compound, space group, method, d_NN(In–Bi) [Å], d_NN(Cs–Bi) [Å]
CsIn2Bi2, I4/mmm, r2SCAN+rVV10, 3.06, 4.09